Computed values

When RuZr2N [Immm] is calculated with r2SCAN meta-GGA, the E_f is -0.72 eV/atom.

We ran HSE06 hybrid DFT on Zn4SSe3 [Pmn2_1] and found that its E_f is -0.88 eV/atom.

When Co2PtAl4 [Imm2] is calculated with HSE06 hybrid DFT, the E_f is -0.31 eV/atom.

When Ga4As3N [Pm-3m] is calculated with MS-B86bl, the E_f is 0.34 eV/atom.

We ran HSE06 hybrid DFT on BaMn2Sn2 [I4/mmm] (remark: doubtful: it includes the strain energy of another functional's geometry) and found that its E_f is -0.37 eV/atom.

We ran HSE06 hybrid DFT on InAl4P4As [R3m] and found that its E_f is -0.61 eV/atom.

When Y3Sc3C2 [C2/m] (C2/m ordering, 50% unlike pairs) is calculated with HSE06 hybrid DFT (remark: doubtful: it includes the strain energy of another functional's geometry), the E_f is -0.32 eV/atom.

When Cs2CuF4 [I4/mmm] is calculated with vdW-DF, the E_f is -2.60 eV/atom.

We ran rev-vdW-DF2 on CuGaP2Se6 [P-31c] and found that its E_f is -0.17 eV/atom.

We ran HSE06 hybrid DFT on WP [P6_3/mmc] (remark: doubtful: it includes the strain energy of another functional's geometry) and found that its E_f is 0.35 eV/atom.

We ran HSE06 hybrid DFT on Cr2AuN [Pmmn] (remark: not the ground state; doubtful: it includes the strain energy of another functional's geometry) and found that its E_f is 0.50 eV/atom.

When CrFe2Rh [I-4m2] is calculated with MACE-MPA-0 (machine-learned potential), the E_f is 0.04 eV/atom.